DFT results

Task: estimate the DFT-LDA result for WTi2C3 in Amm2.
Answer: average DOS within approximately ±0.2 eV of the Fermi level 0.742 states/eV per atom

Q: What does HSE06 hybrid DFT give for Cr<sub>2</sub>Sb<sub>2</sub>Sr in P-3m1, no. 164?
A: The average DOS within approximately ±0.2 eV of the Fermi level is 0.227 states/eV per atom, the DOS spin polarization near E<sub>F</sub> is 100 %, the modulus of rigidity (Hill average) is 20.80 GPa, the Hill Young's modulus E<sub>H</sub> is 54.26 GPa, the C11 is 76.20 GPa and the C12 is 36.61 GPa.

Q: What does HSE06 hybrid DFT give for Ge<sub>2</sub>HfTa<sub>2</sub>Zr in I4mm, no. 107 (under uniaxial strain of -0.5% in the [110] direction)?
A: The average DOS within approximately ±0.2 eV of the Fermi level is 0.328 states/eV per atom, the E<sub>strained</sub> − E<sub>unstrained</sub> is 0.492 meV atom⁻¹ and the uniaxial normal stress (compression negative) is -1.710 GPa.

Task: estimate the r2SCAN meta-GGA result for ZrSi2 in Cmcm (-2% biaxial strain in the (001) plane).
Answer: average DOS within approximately ±0.2 eV of the Fermi level 0.191 states/eV per atom, E<sub>strained</sub> − E<sub>unstrained</sub> 10.96 meV atom⁻¹ and mean biaxial stress (tension positive) -5.485 GPa

Q: What does AM05 give for RhSn<sub>2</sub> in I4/mcm, no. 140 (ε<sub>biax</sub> = +2% in the (001) plane)?
A: The average DOS within approximately ±0.2 eV of the Fermi level is 0.390 states/eV per atom and the mean biaxial stress (tension positive) is 4.712 GPa.

Task: estimate the v2-sregTM result for Cu<sub>2</sub>NiSc<sub>3</sub> in Cmmm, no. 65 (under 2 GPa pressure).
Answer: average DOS within approximately ±0.2 eV of the Fermi level 0.676 states/eV per atom

Q: What does r2SCAN+rVV10 give for Al<sub>2</sub>Ta<sub>3</sub> in P4/mbm, no. 127?
A: The average DOS within approximately ±0.2 eV of the Fermi level is 0.278 states/eV per atom.

Q: What does WC give for NbVCN in P-6m2?
A: The average DOS within approximately ±0.2 eV of the Fermi level is 0.591 states/eV per atom, the DOS spin polarization near E<sub>F</sub> is 19.71 % and the largest local magnetic moment (spin contribution) is 0.438 μ_B.

Q: What does r2SCAN meta-GGA give for BaEu<sub>4</sub>La in P4/mmm, no. 123?
A: The average DOS within approximately ±0.2 eV of the Fermi level is 1.394 states/eV per atom, the DOS spin polarization near E<sub>F</sub> is 34.61 % and the largest local magnetic moment (spin contribution) is 7.489 μ_B.

Task: estimate the DFT-LDA result for Nb<sub>5</sub>Pd in Cmmm, no. 65.
Answer: average DOS within approximately ±0.2 eV of the Fermi level 0.818 states/eV per atom

Q: What does mBEEF give for NiP2 in Pnnm (on the lattice of NiAs2)?
A: The average DOS within approximately ±0.2 eV of the Fermi level is 0.329 states/eV per atom.

Q: What does r2SCAN meta-GGA give for AsBaRu in P4/nmm, no. 129?
A: The average DOS within approximately ±0.2 eV of the Fermi level is 0.601 states/eV per atom.